Simulation summary

indium nitride (InN), C-on-In substitution, charge +1, C relaxed off the site, no free-carrier scattering, averaged over directions
functional: HSE06 (partly with r2SCAN force constants) + T-matrix and Boltzmann transport
remark: the same calculation in r2SCAN missed its lab check on dopants that give free carriers; the defect's scattering is probably a little low; from a small supercell, whose images affect the defect strongly; rough, as an atom is too loosely held to be harmonic
κ_lat(300 K) at a defect concentration of 1×10¹⁷ cm⁻³: 129 W/mK
lattice component of the thermal conductivity at 300 K with 1 × 10¹⁸ defects per cm³: 117 W/mK
lattice thermal conductivity at 300 K for a defect concentration of 1 × 10¹⁹ cm⁻³: 72.5 W/mK
kph (300 K, defect conc. 1e20 cm⁻³): 21.2 W/mK

monoclinic gallium(III) oxide, interstitial Al, charge +3, no free-carrier scattering, 1e20 defects/cm³, averaged over directions
functional: r2SCAN + T-matrix and Boltzmann transport
remark: this method missed its lab check on dopants that give free carriers; the defect's scattering is probably a little low
κ_lat at 300 K with defect-induced IFC changes alone (defect mass set to zero): 12.5 W/mK

3C-silicon carbide, Co-on-C substitution, charge +2, 1 unpaired electron, Co relaxed off the site, like an interstitial beside a vacancy, no free-carrier scattering, 1e20 defects/cm³
functional: r2SCAN + T-matrix and Boltzmann transport
remark: this method missed its lab check on dopants that give free carriers; the defect's scattering is probably a little low; leaves out scattering by the defect's spin or reorientation; may not be converged in the phonon mesh; rough, as a distortion around the defect is nearly unstable
lattice thermal conductivity κL at 300 K for a boundary mean free path of 20 nm: 26.1 W/mK
lattice thermal conductivity κL at 300 K for a boundary mean free path of 100 nm: 48.5 W/mK
lattice thermal conductivity κL at 300 K for a boundary mean free path of 1000 nm: 67.8 W/mK

aluminum nitride (AlN), Pt-on-Al substitution, charge +1, 2 unpaired electrons, no free-carrier scattering, averaged over directions
functional: r2SCAN + T-matrix and Boltzmann transport
remark: this method missed its lab check on dopants that give free carriers; the defect's scattering is probably a little low; leaves out scattering by the defect's spin or reorientation
κ_lat(300 K) at a defect concentration of 1×10¹⁷ cm⁻³: 340 W/mK
lattice component of the thermal conductivity at 300 K with 1 × 10¹⁸ defects per cm³: 321 W/mK
lattice thermal conductivity at 300 K for a defect concentration of 1 × 10¹⁹ cm⁻³: 250 W/mK
kph (300 K, defect conc. 1e20 cm⁻³): 107 W/mK
lattice thermal conductivity at 300 K for a defect concentration of 1 × 10²¹ cm⁻³: 24.2 W/mK